First-principles data

HPt<sub>2</sub>Tc<sub>4</sub> (space group #8) | r2SCAN | ΔE<sub>f</sub>: -0.13 eV atom⁻¹
RhIrAl2 (space group Fm-3m) | r2SCAN | magnetization M: 0.00 μB per atom